Calculated properties

Q: What does PBEsol give for the (11-20) surface of Hg2CdS3 (space group P3m1) (6.2 Å thick film)?
A: The ionisation energy is 5.61 eV.

Q: What does PET-MAD-S 1.6 (machine-learned potential) give for Bi substituting for Te (next to 2 Pb and 4 Sn) in PbSnTe2 (space group P4/mmm) (1 in 16)?
A: The substitutional energy is 1.08 eV.

Task: estimate the PBEsol result for the (0001) surface of Mo2W (space group P-3m1) (13.6 Å thick film).
Answer: E_surf 3.43 J m-2

Task: estimate the r²SCAN result for ScBiO3 (space group R3c) (remark: doubtful: it includes the strain energy of another functional's geometry).
Answer: formation energy from the elements -2.58 eV per atom

Task: estimate the PBE+D3(BJ) result for a two-dimensional (2D) nanosheet of WSeS (space group P-3m1) (number of layers: 5) (remark: doubtful).
Answer: ionisation energy 4.41 eV

Q: What does revPBE give for the neutral point defect Cu_i in WTaSi2C4 (space group P3m1) (simulation box of 32 atoms)?
A: The electronic DOS in a window of about ±0.4 eV centered on the Fermi energy is 0.324 states/eV per atom.

Q: What does r2SCAN+D3(BJ) give for SnGeBi4Te8 (space group Cm)?
A: The average layer spacing d_avg is 14.22 Å.

Q: What does PBE give for the neutral point defect Y_Al in Al2YN3 (space group P-3m1) (supercell size: 24 atoms, reference: pure elements)?
A: The energy of formation is 0.21 eV.

Q: What does PET-MAD-S 1.6 (machine-learned potential) give for Ag3Li (space group Pm-3m)?
A: The average volume per atom is 16.6 Å3/atom.

Q: What does PBE give for BaSrZr2O6 (space group I4mm)?
A: The highest Γ-point phonon frequency of the simulation cell is 792.5 1/cm.

Q: What does PBEsol give for the point defect Sb_Sn in gamma-SnF2 (space group P41212) (1 out of 8)?
A: The substitutional energy is 2.21 eV.

Q: What does PBEsol give for TiZrBa2O6 (space group P4/mmm)?
A: The c44 is 101.1 GPa, the VRH Poisson's ratio is 0.242, the longitudinal wave speed c_L in a polycrystal is 7.075 km s⁻¹, the transverse acoustic velocity v_T in polycrystalline form is 4.126 km s⁻¹ and the θ_D^el is 571.4 K.

Q: What does PBE give for the neutral point defect Ge_C in Si3CGe2 (space group Cm) (simulation box of 30 atoms)?
A: The average outward displacement of the defect's nearest neighbors is 0.366 Å and the maximum atomic displacement in the host lattice is 0.409 Å.

Task: estimate the r²SCAN result for the neutral point defect Ga_As in AlGaPAs (space group Pmm2) (simulation box of 32 atoms).
Answer: average outward displacement of the defect's nearest neighbors 0.017 Å and maximum atomic displacement in the host lattice 0.193 Å

Q: What does LDA give for a two-dimensional (2D) nanosheet of PbC2O4 (space group P-1) (number of layers: 2)?
A: The ionisation energy is 6.06 eV.

Task: estimate the PBEsol result for PdCoFe2 (space group P4/mmm).
Answer: c11 303.9 GPa, c12 99.40 GPa, c13 167.7 GPa, c33 265.3 GPa and c44 106.4 GPa